We ran CCSD(T)//ωB97X-D3(BJ) on the gas-phase dissociative electron attachment e⁻ + PMe2(iPr) → PMe(iPr)⁻ + CH3 (remark: not checked against measurements) and found that its thermochemical reaction threshold ΔE(0 K) is 2.33 eV.
We ran ωB97X-D3(BJ) on the transition state for gas-phase addition of SiH2Cl2 to MoO2I2 to form MoO(SiH2ClO)ClI2 (singlet PES) and found that its Si···Cl separation in the bond undergoing cleavage is 2.35 Å, its bond order (Mayer) of the Si–Cl bond undergoing cleavage is 0.58, its Mo-Cl distance (forming bond) is 2.46 Å, its Mayer bond order of the incipient Mo···Cl bond is 0.68, its Si-O distance (forming bond) is 1.82 Å and its Mayer bond order of the incipient Si···O bond is 0.68.
We ran LAK on r²SCAN geometries on an In atom (with a share of the trapped electrons; neighbours O at 2.14, 2.19 and 2.20 Å; nearest metal Zn at 2.86 Å; 1.7 Å from the defect) at an O vacancy (charge 0; the missing O was bonded to 1 In and 3 Zn; nearest metals In at 1.7 Å, Zn at 1.8 Å, Zn at 1.9 Å, Zn at 2.3 Å and Zn at 3.4 Å) in a-InZnO (In:Zn = 1:3) (remark: such values missed their lab check, which had only other elements; a learned potential made the glass) and found that its nuclear quadrupole interaction constant C_Q(¹¹⁵In) is -288 MHz and its quadrupolar asymmetry parameter η_Q is 0.07.
When (In, Lu)-codoped w-AlN with In on 4.17% and Lu on 4.17% of cation sites (fully relaxed, single Al44In2Lu2N48 SQS) is calculated with DFT-PBEsol (remark: the same calculation in HSE06 missed its lab check), the computed energy gap (counting any defect levels) is 3.5 eV.
When the reaction HfCp2Me2 → C12H15Hf* + H* (by C-H scission, with the H going to the surface's N; HfCp2Me2 = bis(cyclopentadienyl)dimethylhafnium) on pristine TiN(100) (1.16 nm² surface unit cell, gas-phase pressure of 10 Pa) is calculated with transition-state theory on optB88-vdW//r²SCAN+rVV10 (remark: r2SCAN+rVV10 missed its lab check on sticking probabilities; the product can fall back, so it assumes a further step that takes 1 s; with estimated vibrations), the log10 of the site-normalized net reaction rate in s⁻¹ at 150 °C, with competing channels neglected is -12.1, the log10 of the site-normalized net reaction rate in s⁻¹ at 250 °C, with competing channels neglected is -12.3, the log10 of the site-normalized net reaction rate in s⁻¹ at 350 °C, with competing channels neglected is -12.4 and the log10 of the site-normalized net reaction rate in s⁻¹ at 450 °C, with competing channels neglected is -12.5.
We ran DFT-r2SCAN on As on Hf's site in monoclinic HfO2 [P21/c] (net spin 0 μB at charge -3 and 1 μB at charge -4) (remark: one charge is never the lowest (negative U); the same atoms are lower as another defect; it has rearranged away from the named sites; one charge would lose its carrier to a band) and found that its mass-weighted displacement ΔQ between charge states -3 and -4 is 11.93 amu^½ Å and its maximum ionic displacement between the -3 and -4 charge states is 1.32 Å.
When a silicon-on-carbon antisite in 4H-silicon carbide (lowest formation energy configuration for each q) is calculated with DFT-HSE06 (remark: not checked against measurements), the relaxation volume ΔV_rel of the +1 charge state, Fermi energy at the valence band edge is 14.5 Å^3, the charge-state +1 relaxation volume, Fermi level pinned to the conduction band edge is 14.9 Å^3, the gradient of formation energy against tensile biaxial strain, (001) plane, charge +1, p-type limit (E_F at VBM) is -371 meV/%, the strain derivative of the defect formation energy for uniaxial stress along [100] (tensile strain positive), charge state +1, E_F at the VBM, minimum over defect orientations is -196 meV/% and the maximum strain derivative of the defect formation energy over orientations, uniaxial tension along [100], charge state +1, Fermi level at the VBM is -122 meV/%.
We ran r²SCAN+rVV10 on an inhibitor layer of 1,2,4-triazole (bound by triazole + NH2* → C2H2N3* + NH3) on a-Si3N4 with an areal density of 4.3 per nm² for NH2 and 4.3 per nm² for NH (supercell area 1.16 nm², surface density 0.9 molecules per nm²) (remark: one patch of a glass that a learned potential made; the slab has a lower form; this layer may not form) and found that its covered area fraction (van der Waals spheres) is 0.16, its D_max of the openings in the layer is 10.0 Å and its average layer height above the surface, taken at the molecules' uppermost atoms is 2.7 Å.